| Compound | Method | Remark | Result |
|---|---|---|---|
| amorphous (ZnO)₀.₆₉(WO₃)₀.₁₉(GeO₂)₀.₁₂ | r²SCAN with HSE06's shift | a learned potential made the glass | theoretical Tauc gap 3.71 eV; refractive index at 633 nm 1.952 |
| amorphous Si₁₃Sb₅₆S₃₁ (at.%) | r²SCAN with HSE06's shift | a learned potential made the glass; this method failed a lab check: Tauc gap, between like materials | theoretical Tauc gap 0.383 eV |
| amorphous Si50B35Al15 oxide | r²SCAN with HSE06's shift | a learned potential made the glass | theoretical Tauc gap 7.45 eV; refractive index at 633 nm 1.469 |
| amorphous B58Si18Y18Zn6 oxide | r²SCAN with HSE06's shift | a learned potential made the glass | theoretical Tauc gap 6.53 eV; refractive index at 633 nm 1.631 |